{"compound": "Ruddlesden-Popper Sr2ZrO4", "space_group": "I4/mmm", "system": "at 12 GPa", "method": "GGA-PBE", "remark": "doubtful", "harmonic average of the effective mass of holes over crystal directions [mₑ]": 1.309}